Si hopping along O-Si⁴⁺-O at a Si(001)/SiO2 interface, model A (around 31: Si-O-Si 161° and 148°) by HSE06 (CP2K, on relaxed structures, mesh: 4) => formation energy with respect to the atom in crystalline silicon 4.59 eV, net energy change on hopping -0.954 eV